Computed values

1. Ti2Ni7O11 in P-1: r2SCAN+U average volume per atom 9.9 Å3/atom
2. Mo5B3 in I4/mcm, no spin: DFT (r2SCAN) average volume per atom 11.7 Å3/atom